Compound; Symmetry; Method; Remark; Mixing energy relative to GeSeS and SnSeS in the Pc structure [meV per atom]
ordered Sn0.75Ge0.25SeS; P1, no. 1; TM; doubtful: it includes the strain energy of another functional's geometry; 0.445